Simulation summary

the reaction N2H4* + F* → NH2NH* + HF* on Mo(110) was studied in r2SCAN+rVV10//rev-vdW-DF2 (remark: the same calculation in rev-vdW-DF2 missed its lab check; a lower minimum lies just before the saddle), where its reaction barrier referenced to the separately adsorbed reactants equals 0.85 eV.

the surface reaction Zn(C2H5)(ads) + RuCl4(ads) → Zn(C2H5)Cl(ads) + RuCl3(ads) on Ru(0001) was studied in RPBE//rev-vdW-DF2 (remark: DFT didn't follow the whole path; a reactant or product has no intact minimum), where its reaction barrier referenced to the separately adsorbed reactants equals 2.44 eV.

Within RPBE//rev-vdW-DF2, the reaction cyclo[CH(O)CHCHCHCH]* + O* → cyclo[CCHCH(O)CHCH]* + OH* on Ir(211) (remark: a much lower path may exist) is found to have a reaction barrier referenced to the separately adsorbed reactants of 2.51 eV.

the reaction Rh(hfac)(CO)2* + O* → Rh(hfac)(CO)* + CO2* on Rh(111) (hfac: hexafluoroacetylacetonate) was studied in r2SCAN+rVV10//rev-vdW-DF2 (remark: the same calculation in rev-vdW-DF2 missed its lab check; the saddle is only one stage's, and another may be higher; DFT didn't follow the whole path; the slab's lower magnetic state isn't used), where its reaction barrier referenced to the separately adsorbed reactants equals 1.46 eV.

Within optB88-vdW//rev-vdW-DF2, the reaction MoO2Br2* + Si* → MoO2Br* + SiBr* on Si-terminated hexagonal MoSi2(10-11) (remark: the same calculation in rev-vdW-DF2 missed its lab check) is found to have a reaction barrier referenced to the separately adsorbed reactants of 0.82 eV.